First-principles data

hybrid DFT (HSE06) predicts that AgF (P6₃/mmc) has a calculated direct gap Eg^dir of 2.11 eV. When AgF (Fm-3m) is measured, the smallest direct gap is 4.63 eV (single crystal, direct transition at zone centre).

hybrid DFT (HSE06) gives CsRbWMo₂Tc₃Sb₃Se₃ (P2₁/m) a calculated direct gap Eg^dir of 0.43 eV.

hybrid DFT (HSE06) predicts that orthorhombic LaYO₃ (Pnma) has a calculated direct gap Eg^dir of 6.36 eV, a density of 6.04 g/cc and a formation energy ΔEcp relative to the most competing phases of 31 meV/atom.

HSE06+D3 gives Mg₅Te₄Se (R3m) a calculated direct gap Eg^dir of 2.45 eV, a calculated band gap with SOC of 1.30 eV, a density of 5.02 g/cc and a formation energy ΔEcp relative to the most competing phases of 25 meV/atom.